DFT results

With DFT-r2SCAN, we obtain for berthierite (FeS4Sb2) a band centre from the valence band top (filled shells, S 3p) of -3.41 eV.
Calculations on Ni3OF5 (space group P1) with r2SCAN+U yield a calculated band gap of 1.16 eV.
Calculations on Ba2SSb2Sc2 (space group I4/mmm, no. 139) with r2SCAN+rVV10 yield a states at the Fermi level per eV per atom of its element (Ba 5d) of 1.31, a states at the Fermi level per eV per atom of its element (Sc 3d) of 1.55, a states at the Fermi level per eV per atom of its element (Sb 5s) of 0.011, a states at the Fermi level per eV per atom of its element (Sb 5p) of 0.10 and a states at the Fermi level per eV per atom of its element (S 3p) of 0.061.
With DFT-r2SCAN, we obtain for AsCrFeO3Sr2 (space group P4/nmm, no. 129) a mean Bader charge (Sr) of 1.55 e, a mean Bader charge (Fe) of 0.50 e, a mean Bader charge (Cr) of 1.74 e, a mean Bader charge (As) of -1.21 e and a mean Bader charge (O) of -1.38 e.